Computed values

compound & symmetry & method & VB spin splitting [meV] & valence-band spin-splitting strength α$_{v}$ [eV Å] & conduction-band spin splitting [meV] & k-linear conduction-band spin-splitting coefficient [eV Å] \\
\hline
CaSn(H$_{2}$PO$_{2}$)$_{6}$ & R$\bar{3}$, no. 148 & r2SCAN with spin–orbit coupling & 0.00 & 0.00 & 0.00 & 0.00 \\
Na$_{3}$ScAs$_{2}$Se$_{6}$ & C2/m, no. 12 & r2SCAN with spin–orbit coupling & 0.00 & 0.00 & 0.00 & 0.00 \\